* gaseous SnMeF2, name: difluoro(methyl)tin: binary-encounter-Bethe (BEB) theory on G0W0 levels//ωB97X-D3(BJ) (remark: this method missed its lab check) peak electron-impact total ionization cross section (TICS) 8.92 Å²
* gaseous Ga(acac), name: (acetylacetonato)gallium: binary-encounter-Bethe (BEB) theory on Hartree-Fock orbitals with an ωB97M-V threshold (remark: this method missed its lab check) peak electron-impact total ionization cross section (TICS) 16.4 Å²
* gaseous ZnCl(dmp), name: chloro(3-dimethylaminopropyl)zinc: binary-encounter-Bethe (BEB) theory on Hartree-Fock orbitals with an ωB97M-V threshold (remark: this method missed its lab check) peak electron-impact total ionization cross section (TICS) 20.5 Å²
* gaseous SiHMe2, name: hydridodimethylsilicon: binary-encounter-Bethe (BEB) theory on Hartree-Fock orbitals with an ωB97M-V threshold (remark: this method missed its lab check) peak electron-impact total ionization cross section (TICS) 9.87 Å²
* gaseous MoCl4(OH), name: tetrachloro(hydroxo)molybdenum: binary-encounter-Bethe (BEB) theory on G0W0 levels//ωB97X-D3(BJ) (remark: not checked against measurements) peak electron-impact total ionization cross section (TICS) 20.3 Å², peak position of the electron-impact ionization cross section 72 eV
* gaseous BMe2(NMe2), name: (dimethylamino)dimethylborane: binary-encounter-Bethe (BEB) theory on G0W0 levels//ωB97X-D3(BJ) (remark: this method missed its lab check) peak electron-impact total ionization cross section (TICS) 17.0 Å²
* gaseous SiOFBr, name: bromofluorooxosilicon: binary-encounter-Bethe (BEB) theory on G0W0 levels//ωB97X-D3(BJ) (remark: this method missed its lab check) peak electron-impact total ionization cross section (TICS) 8.84 Å²
* gaseous SeHCl, name: chlorohydridoselenium: binary-encounter-Bethe (BEB) theory on G0W0 levels//ωB97X-D3(BJ) (remark: this method missed its lab check) peak electron-impact total ionization cross section (TICS) 8.27 Å²
* gaseous P(SiH3)2, name: bis(silyl)phosphorus: binary-encounter-Bethe (BEB) theory on Hartree-Fock orbitals with an ωB97M-V threshold (remark: this method missed its lab check) peak electron-impact total ionization cross section (TICS) 12.7 Å²
* gaseous SnCl3I, name: trichloroiodotin: binary-encounter-Bethe (BEB) theory on G0W0 levels//ωB97X-D3(BJ) (remark: this method missed its lab check) peak electron-impact total ionization cross section (TICS) 18.5 Å²
* gaseous GeH2Br, name: bromogermyl radical: binary-encounter-Bethe (BEB) theory on Hartree-Fock orbitals with an ωB97M-V threshold (remark: this method missed its lab check) peak electron-impact total ionization cross section (TICS) 8.47 Å²
* gaseous SiF2(OH)2, name: difluorodihydroxysilane: binary-encounter-Bethe (BEB) theory on Hartree-Fock orbitals with an ωB97M-V threshold (remark: this method missed its lab check) peak electron-impact total ionization cross section (TICS) 7.19 Å²
* gaseous PMe2(iPr), name: isopropyldimethylphosphine: binary-encounter-Bethe (BEB) theory on Hartree-Fock orbitals with an ωB97M-V threshold (remark: this method missed its lab check) peak electron-impact total ionization cross section (TICS) 17.6 Å²
* gaseous GeMe3Et, name: ethyltrimethylgermane: binary-encounter-Bethe (BEB) theory on Hartree-Fock orbitals with an ωB97M-V threshold (remark: this method missed its lab check) peak electron-impact total ionization cross section (TICS) 17.9 Å²
* gaseous SiF(OEt), name: ethoxofluorosilicon: binary-encounter-Bethe (BEB) theory on Hartree-Fock orbitals with an ωB97M-V threshold (remark: this method missed its lab check) peak electron-impact total ionization cross section (TICS) 10.1 Å²
* gaseous Rh(CO)(CNMe), name: carbonyl(methyl isocyanide)rhodium: binary-encounter-Bethe (BEB) theory on G0W0 levels//ωB97X-D3(BJ) (remark: not checked against measurements) peak electron-impact total ionization cross section (TICS) 17.7 Å², peak position of the electron-impact ionization cross section 76 eV